We ran PET-MAD-S 1.6 (machine-learned potential) on orthorhombic ordered In0.5Ga0.5As0.5Sb0.5 in Pmm2, No. 25 (+1.2% biaxial strain in the (001) plane) and found that its wavenumber of the lowest-lying optical phonon at the Brillouin zone centre (negative if imaginary) is 58.66 1/cm.

We ran GGA-PBEsol on cubic Ti3InN4 in Pm-3m, No. 221 and found that its wavenumber of the lowest-lying optical phonon at the Brillouin zone centre (negative if imaginary) is 136.2 1/cm.